Simulation summary

formula, theory, remark, contact angle [degrees]
Zn(0001) on CaZrO3(001) (orthorhombic perovskite type), r2SCAN+rVV10, this method failed a lab check: a work of adhesion's change between two substrates, 84
Zn(0001) on ZrSiO4(101) (zircon type), r2SCAN+rVV10, this method failed a lab check: a work of adhesion's change between two substrates, 44
Zn(0001) on Ta3N5(011) (pseudobrookite type), r2SCAN+rVV10, this method failed its lab check, 67
Pt(111) on C(001) (diamond structure), r2SCAN+rVV10, this method failed its lab check, 29
Al(111) on NiGe(111) (MnP type), r2SCAN+rVV10, this method failed its lab check, 40
Tl(0001) on Si3N4(0001) (β-silicon nitride structure), r2SCAN+rVV10, this method failed its lab check, 72
Ir(111) on Ti2N(111) (anti-rutile type), r2SCAN+rVV10, this method failed its lab check, 51
Bi(0001) on Al2O3(0001) (corundum structure), r2SCAN+rVV10, this method failed a lab check: a work of adhesion's change between two substrates, 78